First-principles data

crystal & space group & system & functional & remark & result \\
\hline
ordered In$_{0.5}$Al$_{1.5}$NAs & P3m1, trigonal & - & SOGGA & - & atomic volume 17.4 A^3/atom \\
MgPd$_{2}$Sc$_{3}$ & P4/mmm, tetragonal & - & DFT-PBEsol & - & B$_{0}$ 82 GPa \\
Sc$_{2}$Se$_{3}$ (scandium(III) selenide) & P2$_{1}$/m, monoclinic & - & vdW-DF2 & doubtful & conduction-band effective mass 0.95 m0 \\
AlLu$_{2}$Si$_{2}$ & Immm, orthorhombic & lattice parameters set to Hf$_{2}$AlSi$_{2}$ values & DFT-HSE06 & - & theoretical band-gap energy 0.00 eV \\